Computed values

We ran AM05 on a neutral Si interstitial in Co3Al3Si (space group R-3m) (28-atom cell) and found that its average DOS within approximately ±0.4 eV of the Fermi level is 0.594 states/eV per atom and its maximum local spin moment is 0.001 μ_B.
We ran optB86b-vdW on parkerite-type Bi2Rh3Se2 and found that its average DOS within approximately ±0.4 eV of the Fermi level is 0.504 states/eV per atom.
When a neutral Ir vacancy (5-fold site) in ThIr2Ge2 (space group P4/nmm) (40-atom cell) is calculated with HSE, the average DOS within approximately ±0.4 eV of the Fermi level is 0.372 states/eV per atom.
We ran optB88-vdW on Br substituting for N in WC-type MoN (space group P-6m2) (3.7% Br) and found that its average DOS within approximately ±0.4 eV of the Fermi level is 0.601 states/eV per atom.
When Rh3BaGe2 (space group P6/mmm, #191) is calculated with HSEsol, the average DOS within approximately ±0.4 eV of the Fermi level is 0.265 states/eV per atom.
We ran LDA on SnPt3Ca2 (space group R-3m, #166) and found that its average DOS within approximately ±0.4 eV of the Fermi level is 0.448 states/eV per atom.
When Ti2WC2 (space group R3m) is calculated with r²SCAN, the average DOS within approximately ±0.4 eV of the Fermi level is 0.274 states/eV per atom.
We ran SOGGA on neutral V_Nb (site 2 of 3) in Nb10Ge7 (space group P-31m, #162) (34-atom cell) and found that its average DOS within approximately ±0.4 eV of the Fermi level is 0.559 states/eV per atom.
When Zr3TiN4 (space group I4/mmm) is calculated with GGA-PBEsol, the average DOS within approximately ±0.4 eV of the Fermi level is 0.391 states/eV per atom.
When Pb substituting for Sc in AlB2-type ScB2 (space group P6/mmm) (6.25% Pb) is calculated with r2SCAN+SOC, the average DOS within approximately ±0.4 eV of the Fermi level is 0.265 states/eV per atom.
We ran GGA-PBEsol on neutral V_Te (site 2 of 2) in Y4AsTe3 (space group Cmmm, #65) (32-atom cell) and found that its average DOS within approximately ±0.4 eV of the Fermi level is 0.489 states/eV per atom.
We ran r²SCAN on Zr_Ti in Al5NiTi (space group R3m, #160) (1 in 4) and found that its average DOS within approximately ±0.4 eV of the Fermi level is 0.485 states/eV per atom.
We ran r²SCAN on In_Pd in ZnPdLa4 (space group P4/mcc, #124) (1 in 4) and found that its average DOS within approximately ±0.4 eV of the Fermi level is 1.304 states/eV per atom.
When Au_Ta (site 1 of 2) in 6R-TaSe2 (1 in 8) is calculated with HSE06+D3(BJ), the average DOS within approximately ±0.4 eV of the Fermi level is 0.412 states/eV per atom.
When Sc2IrNi2Pt (space group C2/m) is calculated with BLYP, the average DOS within approximately ±0.4 eV of the Fermi level is 0.870 states/eV per atom.
We ran HISS on N_O in Y4O (space group Pm-3m, #221) (1 in 8) and found that its average DOS within approximately ±0.4 eV of the Fermi level is 1.106 states/eV per atom.
We ran HSE on PbO2 (space group Pnma, #62) and found that its average DOS within approximately ±0.4 eV of the Fermi level is 0.156 states/eV per atom.
We ran HSE on Y2BiPS2 (space group P-4m2) (remark: doubtful) and found that its average DOS within approximately ±0.4 eV of the Fermi level is 0.029 states/eV per atom and its energy relative to the composition-weighted average of YBiS and YPS in their P4/nmm forms is -38.74 meV atom⁻¹.
We ran r2SCAN+rVV10 on Sn_Ti in PdTiTe4 (space group P-3m1, #164) (1 in 4) and found that its average DOS within approximately ±0.4 eV of the Fermi level is 0.385 states/eV per atom.
When a neutral Se vacancy in MoCu3Se4 (space group P-43m) (32-atom cell) is calculated with vdW-DF3-opt1 (remark: doubtful: the average over energy may be far from the value at the Fermi level itself, and can even change the other way), the average DOS within approximately ±0.4 eV of the Fermi level is 0.589 states/eV per atom.
When Sn_Ga (4-fold site) in Al4Ga3ZnCa2 (space group P-4m2, #115) (1 in 12) is calculated with r²SCAN, the average DOS within approximately ±0.4 eV of the Fermi level is 0.217 states/eV per atom.
When Hf_Cu in AlCu2Ti (space group Fm-3m, #225) (1 in 16) is calculated with HSE03, the average DOS within approximately ±0.4 eV of the Fermi level is 0.431 states/eV per atom.
When Fe_Co in NiCoB (space group Fdd2, #43) (1 in 8) is calculated with HSE, the average DOS within approximately ±0.4 eV of the Fermi level is 0.237 states/eV per atom, the DOS spin polarization near EF is 13.17 %, the net spin magnetic moment per cell is 9.008 μ_B and the maximum local spin moment is 2.865 μ_B.
When ordered Hf0.5Zr0.5Ag (space group P4mm, #99) is calculated with OFR2, the average DOS within approximately ±0.4 eV of the Fermi level is 0.531 states/eV per atom.
When neutral Au_La in Au4LaBa3 (space group P4/mmm, #123) (32-atom cell) is calculated with r2SCAN+SOC, the average DOS within approximately ±0.4 eV of the Fermi level is 0.710 states/eV per atom.
When neutral Va_Si in VTaSi2As2 (space group P4mm, #99) (24-atom cell) is calculated with r²SCAN, the average DOS within approximately ±0.4 eV of the Fermi level is 0.362 states/eV per atom.
We ran HSE on PdNi2V4 (space group Cmmm, #65) and found that its average DOS within approximately ±0.4 eV of the Fermi level is 0.696 states/eV per atom, its ω_max(Γ) of the simulation cell is 406.7 cm^-1 and its energy relative to the composition-weighted average of V4Ni3 and V4Pd3 in their P6/mmm forms is 1.633 meV atom⁻¹.
When Pt6Rh2Ru (space group C2/m, #12) is calculated with r²SCAN, the average DOS within approximately ±0.4 eV of the Fermi level is 1.429 states/eV per atom.
We ran HSE on In_Ga (5-fold site) in AlGa3Zn4Ca2 (space group C222, #21) (1 in 9) and found that its average DOS within approximately ±0.4 eV of the Fermi level is 0.298 states/eV per atom.
We ran r²SCAN on ordered Hf0.5Zr0.5Pt8 (space group C2/m, #12) and found that its average DOS within approximately ±0.4 eV of the Fermi level is 0.812 states/eV per atom and its energy relative to the composition-weighted average of HfPt8 and ZrPt8 in their I4/mmm forms is 0.106 meV atom⁻¹.
We ran r²SCAN on Si substituting for As in rock-salt InAs (space group Fm-3m) (6.25% Si) and found that its average DOS within approximately ±0.4 eV of the Fermi level is 0.520 states/eV per atom.
We ran OFR2 on a neutral Sc vacancy (site 1 of 2) in Sc2HfTaC4 (space group P2/m) (32-atom cell) and found that its average DOS within approximately ±0.4 eV of the Fermi level is 0.402 states/eV per atom.